a free-standing (101) film of 6 cation layers cut from tetragonal (P42/nmc) HfO2, indexed on a 3.6 × 3.6 × 5.2 Å cell, bare, doped with 2 La for Hf and 1 O vacancy per 45 Å² cell, dopants in the outermost cation layer by r2SCAN+rVV10 (remark: this method missed its lab check; the doped film is only metastable; includes the doped film's leaving its phase with the dopants in the middle) => ΔE_seg referenced to the film's central layers (negative if exothermic) -0.635 eV per La